{"compound": "an adlayer of Cp on Si-terminated tetragonal MoSi2(112)", "system": "1.65 nm² cell", "method": "r²SCAN+rVV10//rev-vdW-DF2", "remark": "not checked against measurements; the surface itself rearranges; a forced packing, past saturation", "adlayer formation energy per adsorbate at 6.1/nm², with gaseous CH4 and H2 as reference states [eV]": 6.94}
{"compound": "N(CH3)2 adsorbed on Mo(321)", "system": "1.11 nm² cell", "method": "rev-vdW-DF2", "mean energy of formation per adspecies at a surface density of 0.9 nm⁻², relative to CH4(g), NH3(g) and H2(g) [eV]": 0.02, "mean energy of formation per adspecies at a surface density of 1.8 nm⁻², relative to CH4(g), NH3(g) and H2(g) [eV]": 0.00, "mean energy of formation per adspecies at a surface density of 2.7 nm⁻², relative to CH4(g), NH3(g) and H2(g) [eV]": -0.01, "mean energy of formation per adspecies at a surface density of 3.6 nm⁻², relative to CH4(g), NH3(g) and H2(g) [eV]": 0.08, "mean energy of formation per adspecies at a surface density of 4.5 nm⁻², relative to CH4(g), NH3(g) and H2(g) [eV]": 0.33, "mean energy of formation per adspecies at a surface density of 5.4 nm⁻², relative to CH4(g), NH3(g) and H2(g) [eV]": 0.64}
{"compound": "an adlayer of CHC on Ru(10-11)", "system": "0.93 nm² cell", "method": "rev-vdW-DF2", "adlayer formation energy per adsorbate at 1.1/nm², with gaseous CH4 and H2 as reference states [eV]": 1.50, "adlayer formation energy per adsorbate at 2.2/nm², with gaseous CH4 and H2 as reference states [eV]": 1.50, "adlayer formation energy per adsorbate at 3.2/nm², with gaseous CH4 and H2 as reference states [eV]": 1.50, "adlayer formation energy per adsorbate at 4.3/nm², with gaseous CH4 and H2 as reference states [eV]": 1.63, "adlayer formation energy per adsorbate at 5.4/nm², with gaseous CH4 and H2 as reference states [eV]": 1.75, "adlayer formation energy per adsorbate at 6.5/nm², with gaseous CH4 and H2 as reference states [eV]": 1.87}
{"compound": "an adlayer of IrCp on Ir(211)", "system": "1.09 nm² cell", "method": "optB88-vdW//rev-vdW-DF2", "remark": "not checked against measurements; a forced packing, past saturation", "average formation energy per adsorbate at a coverage of 5.5 nm⁻², relative to bulk Ir and gas-phase CH4 and H2 [eV]": 6.14}
{"compound": "OH adsorbed on Rh(211)", "system": "1.07 nm² cell", "method": "RPBE//rev-vdW-DF2", "adlayer formation energy per adsorbate at 0.9/nm², with gaseous H2O and H2 as reference states [eV]": -0.20, "adlayer formation energy per adsorbate at 3.7/nm², with gaseous H2O and H2 as reference states [eV]": -0.05, "adlayer formation energy per adsorbate at 5.6/nm², with gaseous H2O and H2 as reference states [eV]": 0.09, "adlayer formation energy per adsorbate at 7.5/nm², with gaseous H2O and H2 as reference states [eV]": 0.17, "adlayer formation energy per adsorbate at 11.2/nm², with gaseous H2O and H2 as reference states [eV]": 0.28, "adlayer formation energy per adsorbate at 15.0/nm², with gaseous H2O and H2 as reference states [eV]": 0.51}
{"compound": "layer of F adatoms on NiSi(010) with Ni/Si termination (lattice constants b < a < c)", "system": "1.16 nm² cell", "method": "RPBE//rev-vdW-DF2", "remark": "not checked against measurements; the surface itself rearranges", "average formation energy per adsorbed species at 10.4 per square nanometre, relative to F2 in the gas phase [eV]": -3.56}
{"compound": "an adlayer of SiH3 on Si-terminated C54-TiSi2(111)", "system": "1.36 nm² cell", "method": "r²SCAN+rVV10//rev-vdW-DF2", "remark": "not checked against measurements", "adlayer formation energy per adsorbate at 0.7/nm², with gaseous SiH4 and H2 as reference states [eV]": -0.43, "adlayer formation energy per adsorbate at 2.9/nm², with gaseous SiH4 and H2 as reference states [eV]": -0.39, "adlayer formation energy per adsorbate at 4.4/nm², with gaseous SiH4 and H2 as reference states [eV]": -0.38}
{"compound": "N(CH3)2 adlayer on Si-terminated CoSi2(111)", "system": "1.12 nm² cell", "method": "RPBE//rev-vdW-DF2", "remark": "not checked against measurements", "mean energy of formation per adspecies at a surface density of 0.9 nm⁻², relative to CH4(g), NH3(g) and H2(g) [eV]": 2.14, "mean energy of formation per adspecies at a surface density of 1.8 nm⁻², relative to CH4(g), NH3(g) and H2(g) [eV]": 2.20, "mean energy of formation per adspecies at a surface density of 2.7 nm⁻², relative to CH4(g), NH3(g) and H2(g) [eV]": 2.26, "mean energy of formation per adspecies at a surface density of 3.6 nm⁻², relative to CH4(g), NH3(g) and H2(g) [eV]": 2.39, "mean energy of formation per adspecies at a surface density of 4.5 nm⁻², relative to CH4(g), NH3(g) and H2(g) [eV]": 2.58, "mean energy of formation per adspecies at a surface density of 5.4 nm⁻², relative to CH4(g), NH3(g) and H2(g) [eV]": 2.88}
{"compound": "an adlayer of SiH3 on Si-terminated Mo3Si(110)", "system": "1.35 nm² cell", "method": "rev-vdW-DF2", "remark": "not checked against measurements; at best metastable in rev-vdW-DF2", "adlayer formation energy per adsorbate at 8.9/nm², with gaseous SiH4 and H2 as reference states [eV]": -0.25}
{"compound": "atomic O adlayer on Si-terminated TiSi(210) (b < c < a)", "system": "0.97 nm² cell", "method": "RPBE//rev-vdW-DF2", "remark": "not checked against measurements", "average formation energy per adsorbed species at 1.0 per square nanometre, relative to O2 in the gas phase [eV]": -3.50, "average formation energy per adsorbed species at 4.1 per square nanometre, relative to O2 in the gas phase [eV]": -3.46, "average formation energy per adsorbed species at 6.2 per square nanometre, relative to O2 in the gas phase [eV]": -3.41, "average formation energy per adsorbed species at 8.2 per square nanometre, relative to O2 in the gas phase [eV]": -3.36}
{"compound": "N overlayer of adatoms on Al-terminated Al3Ta(110)", "system": "1.4 nm² cell", "method": "r²SCAN+rVV10//rev-vdW-DF2", "remark": "not checked against measurements; the surface itself rearranges; at best metastable in rev-vdW-DF2; may be far too high, as forms that rebuild the surface were set aside", "average formation energy per adsorbed species at 12.2 per square nanometre, relative to N2 in the gas phase [eV]": -0.94}